Within GGA-PBEsol, Ba2IrPdO6 (space group Fm-3m) (on the lattice of Ba2IrNiO6) is found to have a computed VBM–CBM gap of 0.0 eV.

Within PET-OMat-S (machine-learned potential), cubic intermetallic CrFe₄Pd (space group F4̄3m, #216) (remark: without LO-TO splitting) is found to have a maximum zone-center phonon frequency (no LO-TO splitting) of 374 1/cm.